Simulation summary

* the complex stacking fault on (1 1 1) with displacement vector 1/6[1 1 -2] in L12 Al3Li: GGA-PBEsol (remark: not checked against measurements) stacking fault energy 0.239 J/m²